First-principles data

We ran DFT (PBEsol) on a neutral lead self-interstitial in PbGe3 (space group P-4m2) (32 atoms/cell) and found that its max. displacement of host atoms is 2.880 angstrom. We ran r2SCAN meta-GGA on a neutral sulfur self-interstitial in MgSnS2 (space group Pmmm) (24 atoms/cell) and found that its max. displacement of host atoms is 0.616 angstrom. We ran r2SCAN meta-GGA on a neutral copper self-interstitial in La2AuCu2 (space group P4/mbm) (30 atoms/cell) and found that its max. displacement of host atoms is 1.111 angstrom. We ran DFT (PBEsol) on a neutral barium self-interstitial in BaInTeO6 (space group P312) (27 atoms/cell) and found that its max. displacement of host atoms is 0.398 angstrom. When a neutral yttrium self-interstitial in rock-salt yttrium phosphide (32 atoms/cell) is calculated with r2SCAN meta-GGA, the max. displacement of host atoms is 0.429 angstrom. We ran r2SCAN meta-GGA on a neutral Zr interstitial in Zr3Pd4Sb4 (space group P1) (33-atom cell) and found that its max. displacement of host atoms is 0.157 angstrom. We ran r²SCAN+D3(BJ) on a neutral Te interstitial in PtSeTe (space group P-3m1) (24-atom cell) and found that its max. displacement of host atoms is 1.637 angstrom. We ran r2SCAN meta-GGA on the neutral carbon interstitial in HfZr3NbN5 (space group I4mm) (50 atoms/cell) and found that its max. displacement of host atoms is 0.274 angstrom.